{"compound": "MnP-type NiSi(010) / about 10 Å of melt-quenched TiN / MnP-type NiSi(010) junction", "system": "average of 3 small cells, bottom to top, close-packed directions parallel", "method": "DFT-r2SCAN", "remark": "this method missed its lab check; a learned potential made the glass", "rigid work of separation (at the weakest rigid cut) [J/m²]": 3.13, "relaxed work of separation (at the weakest rigid cut) [J/m²]": 2.41}
{"compound": "C54 TiSi2(001) / about 5 Å of melt-quenched TaN / C54 TiSi2(001) junction", "system": "the lowest in energy of 3 small samples, listed from the bottom up, close-packed rows parallel, with a the shortest axis and c the longest", "method": "DFT-PBEsol", "remark": "the same calculation in r2SCAN missed its lab check; a learned potential made the glass; the film is partly ordered; the film has reacted with the leads", "rigid work of separation (at the weakest rigid cut) [J/m²]": 4.00, "rigid work of separation (between the lower TiSi2 and the TaN) [J/m²]": 4.76, "rigid work of separation (between the TaN and the upper TiSi2) [J/m²]": 4.00}
{"compound": "W(110)/W₂N/W(110) heterostructure with bcc W and a melt-and-quench W₂N layer of about 10 Å", "system": "average of 3 small cells, bottom to top, close-packed directions parallel", "method": "DFT-r2SCAN", "remark": "this method missed its lab check; a learned potential made the glass; the film has reacted with the leads", "rigid work of separation (at the weakest rigid cut) [J/m²]": 5.43, "relaxed work of separation (at the weakest rigid cut) [J/m²]": 3.70}
{"compound": "C54 TiSi2(001) / about 5 Å of melt-quenched TiN / C54 TiSi2(001) junction", "system": "mean of 3 small samples, listed from the bottom up, close-packed rows parallel, with a the shortest axis and c the longest", "method": "DFT-r2SCAN", "remark": "this method missed its lab check; a learned potential made the glass; the film has reacted with the leads; it has moments that may be an artifact", "rigid work of separation (at the weakest rigid cut) [J/m²]": 3.43}
{"compound": "fcc Ir(111) – a-TiN – fcc Ir(111) junction, a-TiN melt-quenched and about 5 Å thick", "system": "lowest total energy of 3 small trial structures, bottom layer first, close-packed directions parallel, both leads aligned with one another", "method": "DFT-r2SCAN", "remark": "this method missed its lab check; a learned potential made the glass; the film has reacted with the leads", "rigid work of separation (at the weakest rigid cut) [J/m²]": 4.21, "relaxed work of separation (at the weakest rigid cut) [J/m²]": 3.93, "rigid work of separation (between the lower Ir and the TiN) [J/m²]": 4.54, "rigid work of separation (between the TiN and the upper Ir) [J/m²]": 4.59}
{"compound": "fcc Rh(111) – a-TiN – fcc Rh(111) junction, a-TiN melt-quenched and about 15 Å thick", "system": "mean of 3 small samples, listed from the bottom up, close-packed rows parallel, the two leads aligned", "method": "DFT-r2SCAN", "remark": "this method missed its lab check; a learned potential made the glass; the film is partly ordered; it has moments that may be an artifact", "rigid work of separation (at the weakest rigid cut) [J/m²]": 3.67, "relaxed work of separation (at the weakest rigid cut) [J/m²]": 2.72}
{"compound": "fcc Ir(111) – a-TaN – fcc Ir(111) junction, a-TaN melt-quenched and about 20 Å thick", "system": "lowest total energy of 3 small trial structures, bottom layer first, close-packed directions parallel, both leads aligned with one another", "method": "DFT-r2SCAN", "remark": "this method missed its lab check; a learned potential made the glass", "rigid work of separation (at the weakest rigid cut) [J/m²]": 3.89, "relaxed work of separation (at the weakest rigid cut) [J/m²]": 3.62, "rigid work of separation (between the lower Ir and the TaN) [J/m²]": 6.10, "rigid work of separation (between the TaN and the upper Ir) [J/m²]": 6.19}
{"compound": "hcp Ru(0001) / ~10 Å melt-quenched Ta₃SiN₂ / hcp Ru(0001) junction", "system": "most stable of 3 small samples, stacking sequence given bottom to top, close-packed rows aligned", "method": "RPBE", "remark": "the same calculation in r2SCAN missed its lab check; a learned potential made the glass", "rigid work of separation (at the weakest rigid cut) [J/m²]": 3.98, "relaxed work of separation (at the weakest rigid cut) [J/m²]": 3.58, "rigid work of separation (between the lower Ru and the Ta3SiN2) [J/m²]": 3.98, "rigid work of separation (between the Ta3SiN2 and the upper Ru) [J/m²]": 4.39}
{"compound": "Mo(110)/Ta₂ON/Mo(110) heterostructure with bcc Mo and a melt-and-quench Ta₂ON layer of about 10 Å", "system": "most stable of 3 small samples, stacking sequence given bottom to top, close-packed rows aligned", "method": "DFT-PBEsol", "remark": "the same calculation in r2SCAN missed its lab check; a learned potential made the glass; the film is partly ordered", "rigid work of separation (at the weakest rigid cut) [J/m²]": 4.14, "relaxed work of separation (at the weakest rigid cut) [J/m²]": 1.89, "rigid work of separation (between the lower Mo and the Ta2ON) [J/m²]": 6.05, "rigid work of separation (between the Ta2ON and the upper Mo) [J/m²]": 5.72}
{"compound": "the bcc Mo(110) / about 10 Å of melt-quenched TaN / bcc Mo(110) junction", "system": "the lowest in energy of 3 small samples, listed from the bottom up, close-packed rows parallel", "method": "DFT-PBEsol", "remark": "the same calculation in r2SCAN missed its lab check; a learned potential made the glass", "rigid work of separation (at the weakest rigid cut) [J/m²]": 4.86, "relaxed work of separation (at the weakest rigid cut) [J/m²]": 3.88, "rigid work of separation (between the lower Mo and the TaN) [J/m²]": 4.86, "rigid work of separation (between the TaN and the upper Mo) [J/m²]": 5.86}